Computed values

formula	system	method	remark	principal value of A(⁶⁹Ga) closest to zero [MHz]	gallium-69 hyperfine parameter along the principal axis of second-strongest coupling [MHz]	⁶⁹Ga A-tensor eigenvalue of largest magnitude [MHz]
wurtzite gallium nitride	N-Sc pair (Nᵢ–Sc_Ga), charge +1, spin 1, about Cs symmetry, nucleus: Ga with 4 N at 1.95 to 1.96 Å, 3.62 Å from the atom with the most spin	hybrid DFT (HSE06)	the isotropic part lacks core polarization	-4.95	-6.26	-6.28